{"formula": "C-on-O substitutional defect near the amorphous SiO2/amorphous InGaZnO4 heterointerface", "case": "d_int = 6.4 Å (in a-InGaZnO4, from interface #2)", "xc": "TASK", "remark": "one site in one model; shallow levels aren't counted; includes a wider rearrangement of the stack; its depth differs with its charge", "stable charge with the Fermi level at the VBM of amorphous InGaZnO4 [e]": 6, "stable charge with the Fermi level at the CBM of amorphous InGaZnO4 [e]": 2}
{"formula": "N-on-O substitutional defect near the amorphous Al2O3/amorphous InGaZnO4 heterointerface", "case": "d_int = 0.6 Å (in a-InGaZnO4, from interface #2)", "xc": "TASK", "remark": "one site in one model; shallow levels aren't counted; includes a wider rearrangement of the stack; a more oxidized form may be more stable; its depth differs with its charge", "stable charge with the Fermi level at the VBM of amorphous InGaZnO4 [e]": 5, "stable charge with the Fermi level at the CBM of amorphous InGaZnO4 [e]": -1}